Computed values

glassy SiO_x at x = 1.75 (Si40O70 structural model), one HF molecule, at one cell's bottleneck, in a ring of 7 Si and 5 O atoms, centred 2 Å from the nearest atom of the undisturbed glass, closest contact H to O 1.42 Å, at the transition state
functional: r²SCAN+rVV10
remark: the glass is a bond-switching model
net charge of the molecule from Bader analysis: -0.07 e
bond distance within the molecule: 0.977 Å
largest single-atom displacement of the glass network: 0.33 Å
ΔE_strain of the amorphous host: 0.41 eV